1. the gas-phase reaction BH3(NCMe) → BH3 + MeCN, NCMe: acetonitrile: CCSD(T)//PBE0-D3(BJ) bond dissociation energy at 298 K (as an enthalpy) 76.9 kJ mol⁻¹
2. In(NMe2)3 adsorbed on bare amorphous InGaZnO4, non-dissociative adsorption, θ = 0.86 nm⁻²: rev-vdW-DF2//r²SCAN+rVV10 (remark: not checked against measurements; one small patch, and a learned potential made the glass; counts from the monomer, though the vapour can be largely dimers) E_slab+ads − E_slab − E_ads,free -3.92 eV
3. BuSH adsorbed on bare α-MoO3(010), non-dissociative adsorption, θ = 0.77 nm⁻²: RPBE-D3//r²SCAN+rVV10 (remark: not checked against measurements; the gap nearly closes, so it's sensitive to the cell and method) E_slab+ads − E_slab − E_ads,free -0.42 eV
4. (21-30) 180° domain wall in wurtzite BeO, IDB* wall with one kink per 2.5 unit cells, moving by kink propagation: r²SCAN+rVV10 (remark: this method missed its lab check) expansion across the domain wall 2 pm
5. adsorbate-free Si(001)-(2×1) strained biaxially by −3.0% in the surface plane, reaction Sb (second layer) + Si (top layer) → Sb (top layer) + Si (second layer) (direct exchange between the top two layers; the two bonded atoms swap places directly, with no adatom or vacancy to help), 2.22 nm² surface cell: transition-state theory on rev-vdW-DF2//r²SCAN+rVV10 (remark: not checked against measurements) log₁₀ of the first-order rate constant for barrier crossing at 400 °C, in s⁻¹ 10.6, log₁₀ of the first-order rate constant for barrier crossing at 600 °C, in s⁻¹ 11.2, log₁₀ of the first-order rate constant for barrier crossing at 800 °C, in s⁻¹ 11.6, log₁₀ of the first-order rate constant for barrier crossing at 1000 °C, in s⁻¹ 11.8
6. bare alpha-Al₂O₃(0001), reaction Al* + BF3(g) → [1 B in Al's place]* + AlF3(g) at a top Al atom (originally bonded to 3 O), 1.37 nm² surface cell: RPBE//r²SCAN+rVV10 (remark: not checked against measurements) reaction energy of the conversion -0.88 eV
7. product complex of the gas-phase protolysis Al(CH3CH(CH3)O)(CH3)2 + HCl → Al(CH3)2Cl + CH3CH(CH3)OH, singlet state: ωB97X-D3(BJ) ΔS with respect to the free reactants at 298 K and 1 bar -154.5 J/(mol K), overall charge on the first reactant's atoms by Hirshfeld (stockholder) partitioning 0.08 e
8. precursor complex for gas-phase conversion of MoOCl₄ and SiH(OSiH₃)₃ into MoH(O)Cl₃ and SiCl(OSiH₃)₃, singlet; second reactant: a molecular model of a hydride; surface modeled: silica: r²SCAN-D4//ωB97X-D3(BJ) (remark: not checked against measurements) H(298 K) − ΣH(free reactants, 298 K) -34.8 kJ mol⁻¹